Computed values

1. TaRh$_{3}$, film, in (0001) orientation,, ~11 Å thick, outermost Rh replaced by Co: DFT-PBEsol net spin moment 0.4 μB per atom
2. Ti$_{3}$Fe$_{4}$Ga [P4/mmm], (110) face, thickness t = 6.2 Å: DFT-PBEsol net spin moment 0.4 μB per atom
3. Fe3Sn [Pm-3m], (111) surface, 4.3 Å film: DFT (LDA) net spin moment 1.8 μB per atom
4. Ca$_{2}$Cr$_{3}$O$_{8}$ [C2/m], (110) face, thickness t = 5.1 Å: PBEsol+SOC net spin moment 0.5 μB per atom
5. InMnI$_{3}$, film, in (110) orientation,, ~8 Å thick, indexed on the ordered crystal's axes, outermost I replaced by Br: TASK net spin moment 1.0 μB per atom
6. Ti$_{3}$Zn$_{2}$O, film, in (001) orientation,, ~8 Å thick, indexed on the ordered crystal's axes, outermost Ti replaced by Cr: DFT-HSE06 net spin moment 0.4 μB per atom
7. MnFe$_{2}$F$_{8}$ [I$\bar{4}$2m], (101) face, thickness t = 13.0 Å: HISS (remark: not the ground state) net spin moment 1.4 μB per atom
8. Cu$_{2}$Ge$_{3}$O$_{8}$ [C2/m]: PBEsol+U (remark: not the ground state) net spin moment 0.2 μB per atom
9. MnCuGa [P-62m], (10-10) surface, 20.1 Å film: DFT-HSE06 net spin moment 1.4 μB per atom
10. CaIrO$_{4}$ [P2$_{1}$/c]: HSE12s net spin moment 0.2 μB per atom
11. Co$_{2}$Pt$_{2}$NiAl [P4mm], (110) face, thickness t = 7.6 Å: DFT (LDA) net spin moment 0.6 μB per atom
12. PtNi$_{5}$ [P4/mmm]: optPBE-vdW net spin moment 0.5 μB per atom
13. Mg$_{4}$Co [C2/c], (001) face, thickness t = 15.6 Å: DFT-r2SCAN net spin moment 0.2 μB per atom
14. GdCuGa3 [I4mm], (100) surface, 4.1 Å film: HSE12 net spin moment 1.4 μB per atom
15. Ba$_{2}$CrO$_{3}$F [P4/nmm], (100) face, thickness t = 7.9 Å: DFT-r2SCAN net spin moment 0.4 μB per atom
16. trirutile WV$_{2}$O$_{6}$: DFT-HSE06 net spin moment 0.4 μB per atom
17. Rb$_{2}$RuI$_{6}$ [Fm$\bar{3}$m], (111) face, thickness t = 6.4 Å: HISS net spin moment 0.2 μB per atom
18. Ru2Co2NiAl5, (11-20) film, about 8 Å thick (on the ordered crystal's own axes), with Cu for the outermost Al: HISS net spin moment 0.5 μB per atom
19. FePt2Ni8, (100) film, about 12 Å thick (on the ordered crystal's own axes), with Pd for the outermost Pt: AM05 net spin moment 0.8 μB per atom
20. HfTiMnRu [F$\bar{4}$3m]: DFT-r2SCAN (remark: doubtful) net spin moment 0.2 μB per atom
21. La6GaSn2, (10-10) film, about 7 Å thick (on the ordered crystal's own axes), with Ce for the outermost La: PBEsol+SOC net spin moment 0.4 μB per atom
22. Fe$_{3}$Pd$_{5}$ [P4/mmm]: DFT-r2SCAN net spin moment 1.4 μB per atom
23. IrCo [P$\bar{6}$m2], (11$\bar{2}$0) face, thickness t = 4.0 Å: DFT-HSE06 net spin moment 1.6 μB per atom
24. Fe3Al2Si [P63/mmc], (10-10) surface, 4.1 Å film: DFT-PBEsol net spin moment 1.0 μB per atom
25. GdAlO3 perovskite [Pnma], (100) surface, 10.6 Å film: DFT-r2SCAN net spin moment 1.4 μB per atom
26. FeCoPt$_{2}$ [I4/mmm], (100) face, thickness t = 9.4 Å: DFT (LDA) net spin moment 1.4 μB per atom
27. Na2Fe2OSe2 [I4/mmm], (100) surface, 6.0 Å film: DFT-PBEsol net spin moment 1.0 μB per atom
28. Fe4Ni5 [Immm], (010) surface, 4.4 Å film: DFT-r2SCAN (remark: doubtful: a label or description may not fit the structure that was computed) net spin moment 1.8 μB per atom
29. MnFe5CoGe [Pm]: DFT-PBEsol net spin moment 1.8 μB per atom
30. Cu$_{2}$FeAlO$_{4}$ [P$\bar{3}$m1]: BEEF-vdW net spin moment 0.5 μB per atom
31. Eu2PBr [R-3m], (10-10) surface, 4.9 Å film: DFT-HSE06 net spin moment 3.5 μB per atom
32. Mn2ClI5 [Amm2]: DFT-HSE06 net spin moment 1.0 μB per atom